First-principles data

1. Sc2PtAs (P2_1/m): r²SCAN net magnetization 0.00 μB per atom
2. LiGdCu2P2 (P-3m1): r²SCAN (remark: the magnetic order is undecided) net magnetization 1.17 μB per atom
3. AgZnGaS3 (Cm): HSE06+D3 net magnetization 0.00 μB per atom
4. Sr12ZnCo5Si12O42 (P1): r2SCAN+U (remark: the magnetic order is undecided) net magnetization 0.04 μB per atom